Within PBE+D3(BJ), a sheet of YBi2SbS6 in Cm (1 layer) is found to have a formation energy of -0.8 eV per atom.
FeSrCO2 in P4/mmm was studied in PBEsol, where its lattice constant a equals 3.975 Å and its lattice constant c equals 3.603 Å.